[hybrid DFT (HSE06)] Pb3Ge2Si (Imm2): theoretical energy band gap = 0.00 eV